| formula | space group | theory | remark | E_mix (ref. LaSi2NbO8 and LaGe2NbO8, both I-4m2) [meV per atom] |
|---|---|---|---|---|
| GeLaNbO8Si | I-4m2 | WC | doubtful: it includes the strain energy of another functional's geometry | 12.26 |